Calculated properties

crystal  space group  theory  result
MgUI6  No. 15  r²SCAN+rVV10  magnetic moment per atom 0.2 μB per atom
Cs4K2CuSi2O8  No. 136  r²SCAN  K/G 2.49; longitudinal acoustic velocity 3.85 km s⁻¹; transverse sound velocity 1.97 km s⁻¹; average sound speed v_avg 2.21 km s⁻¹; ΘD 243 K; minimum lattice thermal conductivity 0.59 W/m-K
Zr2SbSe6  No. 12  r²SCAN+rVV10  Im ε_inter at ħω = 3 eV 7.9; Im ε_inter at ħω = 5 eV 14
Pt5CuAg2  No. 139  r²SCAN  ρλ figure of merit along the worst transport axis 30.5 ×10⁻¹⁶ Ω m²